## tetragonal Au7CuAl2 intermetallic [#139], (100) surface, 4.1 Å slab
DFT (PBEsol) results
remark: doubtful
work function Φ: 4.86 eV

## hexagonal LaHBr2 [#194], 2D slab, 2-layer stack
vdW-DF2 results
energy of cleavage: 0.25 J/m²

## WReSe4 [Pmmn], sheet, 1 layer
r²SCAN+D3(BJ) results
avg. NN distance rNN: 2.508 angstrom
distance between the outermost atomic planes: 3.560 angstrom
unit-cell edge length a: 3.232 angstrom
unit-cell parameter b: 5.761 angstrom

## monoclinic Sc5CCl8 [#12], chlorine-site nitrogen (site 2 of 4), 1 out of 16
DFT (r2SCAN) results
D(E) averaged from about 0.4 eV below to about 0.4 eV above EF: 0.361 states/eV per atom

## orthorhombic Tl2Cu2GeTe4 (110) [#42], 12.4 Å slab
HISS results
E_vac − E_CBM: 4.27 eV

## tetragonal TiAl8 intermetallic [#139]
PBEsol+DMFT results
maximum PM-phase persistent d-shell moment: 0.255 μ_B
largest instantaneous d-shell moment m_inst: 1.693 μ_B
mass enhancement m*/m: 1.094

## Mg3La3Pt2Pd [P-62m], (10-10) surface, 13.2 Å film
DFT (r2SCAN) results
surface energy γ: 1.05 J/m²

## orthorhombic TiNb2Si6 (titanium niobium silicide) [#21], silicon-site aluminum (next to 4 Nb, 9 Si and 1 Ti), 1 out of 24
DFT (r2SCAN) results
unit-cell edge length a: 4.766 angstrom
unit-cell parameter b: 8.292 angstrom
lattice parameter c: 6.588 angstrom
average nearest-neighbor distance at the 14-coordinate dopant site: 2.853 angstrom
change in cell volume per atom: 0.597 %

## orthorhombic AgIn5 intermetallic [#65], (010) surface, 6.5 Å slab
r²SCAN+D3(BJ) results
D(E) averaged from about 0.2 eV below to about 0.2 eV above EF: 0.660 states/eV per atom

## monoclinic ordered Sn0.5Ge0.5S0.5Se0.5 [#11]
SevenNet-l3i5 (machine-learned potential) results
remark: doubtful: it includes the strain energy of another functional's geometry
formation energy per atom: -0.33 eV atom⁻¹

## Sc3InN4 [I4/mmm], Si substituting for In, 1 in 4
PET-OMat-S (machine-learned potential) results
substitution energy: -0.70 eV

## half-Heusler HfPtPb [#216]
DFT (PBEsol) results
theoretical smallest direct gap: 0.910 eV

## tetragonal BaNiRuGe2 (barium nickel ruthenium germanide) [#119]
hybrid DFT (HSE06) results
theoretical band gap: 0.00 eV

## tetragonal BaSrMgS2I2 [#107]
N12 results
K0: 32 GPa

## rhombohedral InAu2Sb (indium gold antimonide) [#166], (11-20) surface, 10.4 Å slab
hybrid DFT (HSE06) results
D(E) averaged from about 0.2 eV below to about 0.2 eV above EF: 0.433 states/eV per atom

## cubic Mg2VO4 (magnesium vanadium oxide) [#227]
DFT (r2SCAN) results
volume: 10.3 Å3/atom

## hexagonal SrPtZn intermetallic [#189], (10-10) surface, 6.3 Å slab
TASK results
theoretical band gap: 0.00 eV

## orthorhombic ordered NbNiGe0.5Si0.5 (110) [#26], 9.8 Å slab
hybrid DFT (HSE06) results
remark: doubtful: it includes the strain energy of another functional's geometry
surface energy γ: 2.72 J/m²

## monoclinic CoGeO3 [#15]
GAM results
theoretical band gap: 0.00 eV

## L12 Pt3Ag [Pm-3m]
AM05 results
D(E) averaged from about 0.4 eV below to about 0.4 eV above EF: 0.904 states/eV per atom

## InGa7PSb7 [Cm], neutral Ga vacancy (site 7 of 7), 32-atom cell, from the pure elements
r²SCAN+SOC results
remark: doubtful: it includes the strain energy of another functional's geometry
ΔEf: 2.24 eV

## YRuRhSn [F-43m]
PET-MAD-S 1.6 (machine-learned potential) results
volume: 17.8 Å3/atom

## diamond cubic Sn, substitutional bromine, 1 out of 32
AM05 results
remark: doubtful: it includes the strain energy of another functional's geometry
substitution energy: 0.81 eV

## tetragonal Pd8Cu intermetallic [#139], (110) surface, 5.8 Å slab
DFT (LDA) results
D(E) averaged from about 0.2 eV below to about 0.2 eV above EF: 1.800 states/eV per atom